DFT results

Sn₃Pt₄Ti₄Si (space group Pmm2) was studied in DFT-PBEsol (remark: doubtful), where its low-frequency dielectric constant equals 25.1.
Within DFT-HSE06, Ta₂W₅Nb (space group I4/mmm) is found to have an electronic DOS in a window of about ±0.2 eV centered on the Fermi energy of 0.475 states/eV per atom.
Within HISS+SOC, NbTaHf₂Ge₂ (space group P-4m2) is found to have a mean atomic volume of 18.1 Å^3/atom.
PtIrSi (space group F-43m) was studied in DFT-r2SCAN (remark: without LO-TO splitting), where its highest-frequency Γ mode without LO–TO splitting equals 367 1/cm.
AlSc₆N₇ (space group R-3) was studied in DFT-PBEsol, where its formation enthalpy equals -1.91 eV atom⁻¹.
ZnSb2 (space group Pna21) was studied in PET-OMat-S (machine-learned potential), where its formation enthalpy equals -0.01 eV atom⁻¹.
Cd2Hg4STe5 (space group P3m1) was studied in r2SCAN+SOC, where its formation enthalpy equals -0.33 eV atom⁻¹.
Within DFT-HSE06, MnSrCs₂I₂Br₄ (space group I4/mmm) is found to have a calculated bandgap energy of 4.44 eV.